First-principles data

TaVRh2 (P4/mmm) was studied in PBEsol, where its mass density equals 12.73 g/cm^3, its average nearest-neighbor distance equals 2.646 Å, its lattice parameter a equals 2.785 Å, its c-axis lattice parameter equals 7.362 Å and its average nearest-neighbor distance at the 13-coordinate Rh site equals 2.778 Å.